Simulation summary

1. BAlAs$_{2}$ (Pmm2), biaxially strained by +1.5% in the (001) plane: HSE06 hybrid DFT longest distance from As to its first shell of neighbours 2.440 Å, strain normal to the (001) plane -1.144 %
2. ordered Ga$_{0.4}$Al$_{0.6}$As (Cm), at a pressure of 2 GPa: DFT (PBEsol) longest distance from As to its first shell of neighbours 2.438 Å, change in volume -2.616 %
3. monoclinic As2 H2 K3 Rb1 Zn2 (Pm), -2.4% uniaxial deformation along [001]: r2SCAN meta-GGA longest distance from As to its first shell of neighbours 2.415 Å, mean transverse strain 0.503 %
4. Al$_{3}$PAsSb (Cm), at a pressure of 1 GPa: r2SCAN meta-GGA longest distance from As to its first shell of neighbours 2.465 Å, change in volume -1.334 %